Computed values

DFT (PBEsol) gives the band of the rock of CH3 bonded to Si (the highest in wavenumber of 3 such; 3 modes per cell) at the reacting site after the step O-H* + SiMe3(NMe2) → O-SiMe3* + HNMe2 on hydroxylated monoclinic ZrO₂(1̄11) slab carrying 4.5 bridging OH groups per square nanometer (1.3 nm² per periodic cell) (remark: not checked against measurements; the product may have lower forms; rough, from few k-points) an infrared intensity (per cell, summed over both in-plane directions) of 360 km/mol.

DFT (PBEsol) gives the band of the bend of OH bonded to two Al and Hf (the higher in wavenumber of 2 such; 2 modes per cell) at the reacting site before the step O-HfCl3* + H2O → O-HfCl2(OH)* + HCl (earlier: HfCl4 binds at O-H and loses Cl as HCl) on hydroxylated α-Al₂O₃(0001) surface with 15.3 bridging OH groups per nm² (1.4 nm² per periodic cell) (remark: not checked against measurements; rough, from few k-points) an infrared intensity (per cell, summed over both in-plane directions) of 230 km/mol.